[DFT-LDA] antifluorite Mg2Ge(110) slab (space group No. 225), 9.0 Å film: specific surface energy = 0.9 J/m²
[PET-OMAD-S (machine-learned potential)] ordered Hf0.25Ti0.75As0.5P0.5 (space group No. 156), C_P (next to 6 Ti), 1 in 8: substitution energy E_sub = 1.2 eV
[r2SCAN meta-GGA] AgCuNiSn (space group Ama2), (010) surface, 4.5 Å film: specific surface energy = 0.8 J/m²
[r2SCAN meta-GGA] Rh2Sn(001) slab (space group No. 62), 4.0 Å film: specific surface energy = 1.7 J/m²
[r2SCAN+rVV10] Rb2HgO2 (space group No. 139), Ga_Hg, 1 in 9: total magnetization of the cell = 1 μB, maximum spin magnetic moment on a single atom = 0.139 μB
[PBEsol+DMFT] CrCdO6I (space group P312) (remark: not the ground state): largest long-lived d-shell local moment in the paramagnetic state = 2.902 μB, largest instantaneous d-electron local moment = 3.056 μB
[HSE06 hybrid DFT] rock-salt BaO, Cs_Ba, 1 in 27: computed widest DOS gap near the Fermi level E_F = 2.839 eV, total magnetization of the cell = 1 μB, maximum spin magnetic moment on a single atom = 0.360 μB; vs experiment: undoped BaO (cubic, Fm-3m): band gap 3.8 eV (300 K)
[r2SCAN meta-GGA] CoSb2-type IrN2: average volume per atom = 9 Å³/atom
[r2SCAN meta-GGA] Sr3Ag2Ga7 (space group No. 12), V_Sr (q = 0) (20-fold site), 36-atom cell, from the pure elements: formation energy E_f = 2.3 eV
[HSE06 hybrid DFT] RhAsS(010) slab (space group No. 29), 5.8 Å film: ionization potential (IP) = 5.3 eV
[SCAN] Zn2WO4 (space group No. 15), Ag_Zn, 1 in 8 (remark: doubtful: it includes the strain energy of another functional's geometry): substitution energy E_sub = 1.1 eV
[r2SCAN meta-GGA] InGaNSb (space group Pmn21), (100) surface, 7.6 Å film: ionization potential (IP) = 5.1 eV
[DFT (PBEsol)] Mo3Co (space group No. 223): density of states within about 0.4 eV of the Fermi energy = 1.160 states/eV per atom, degree of spin polarisation around E_F = -13.44 %, Voigt–Reuss–Hill shear modulus = 119.5 GPa, Hill-averaged Young's modulus = 312.7 GPa, elastic stiffness c11 = 512.5 GPa, elastic stiffness c12 = 151.6 GPa
[PET-OMat-S (machine-learned potential)] MgAu5Cu4(110) slab (space group No. 123), 9.0 Å film: specific surface energy = 0.9 J/m²
[r2SCAN+D3(BJ)] Ba3Sr2CaPd3Ag3 (space group C2): density of states within about 0.4 eV of the Fermi energy = 0.481 states/eV per atom, BaSrPdAg–BaCaPdAg mixing energy (Amm2 endmembers as reference) = 1.154 meV per atom
[DFT-LDA] Ag4Al3 (space group No. 166): density of states within about 0.2 eV of the Fermi energy = 0.255 states/eV per atom
[r2SCAN meta-GGA] Y4N2SSe2 (space group C2/m) (remark: doubtful): m_e* = 0.84 m_0
[r2SCAN meta-GGA] CoNi3 (space group R-3m), (11-20) surface, 6.1 Å film: specific surface energy = 2.5 J/m²
[DFT-LDA] Mo3IrPt2 (space group P2/m), (001) surface, 13.3 Å film: work function Φ = 5.2 eV
[DFT (PBEsol)] Nb3V4Sn2 (space group No. 164): density of states within about 0.4 eV of the Fermi energy = 1.038 states/eV per atom
[HSE06 hybrid DFT] CaCu6As2 (space group No. 123), V_Cu (q = 0) (14-fold site), 36-atom cell, from the pure elements (remark: doubtful: it includes the strain energy of another functional's geometry): formation energy E_f = 1.2 eV
[DFT (PBEsol)] CoRu2PtNi3 (space group Imm2): density of states within about 0.4 eV of the Fermi energy = 1.401 states/eV per atom, degree of spin polarisation around E_F = -3.87 %, maximum spin magnetic moment on a single atom = 1.087 μB, CoPt3Ni3–CoRu3Ni3 mixing energy (Imm2 endmembers as reference) = 17.13 meV per atom
[HSE06 hybrid DFT] Sn4As3S (space group No. 65), V_As (q = 0) (site 1 of 2), 32-atom cell: density of states within about 0.4 eV of the Fermi energy = 0.313 states/eV per atom
[DFT (PBEsol)] SrPd4Si2(001) slab (space group No. 136), 3.8 Å film (remark: doubtful): density of states within about 0.2 eV of the Fermi energy = 0.706 states/eV per atom
[r2SCAN+D3(BJ)] ScAgZnAl (space group F-43m), Ga substituting for Al, 1 in 8: substitution energy E_sub = 0.2 eV
[optPBE-vdW] Al25Te2P27 (space group No. 8), close pair (remark: doubtful): pairwise interaction energy ΔE_int (positive = repulsive) = -0.856 eV
[DFT (PBEsol)] SrAu2Al2, (100)-oriented film, about 9 Å thick (on the ordered crystal's own axes), with Ga for the outermost Al: density of states within about 0.2 eV of the Fermi energy = 0.619 states/eV per atom
[AM05] In9SnBi2 (space group No. 123), V_In (q = 0) (site 2 of 4), 24-atom cell, from the pure elements (remark: doubtful: it includes the strain energy of another functional's geometry): formation energy E_f = 0.4 eV
[DFT-LDA] NaIBr3 (space group No. 2), S_Br (3-fold site), 1 in 18 (remark: doubtful: it includes the strain energy of another functional's geometry): substitution energy E_sub = 1.6 eV
[DFT (PBEsol)] ScRhNiSi3 (space group No. 12), Sn_Si (3-fold site), 1 in 24: density of states within about 0.4 eV of the Fermi energy = 0.378 states/eV per atom
[r2SCAN+SOC] Ti2Ru (space group No. 139), Mo_Ti, 1 in 18: substitution energy E_sub = 0.3 eV
[CAM-B3LYP] Te4O9 (space group No. 148), I_Te (6-fold site), 1 in 8: computed ε(lowest unoccupied) − ε(highest occupied) = 3.443 eV, total magnetization of the cell = 0.999 μB, maximum spin magnetic moment on a single atom = 0.175 μB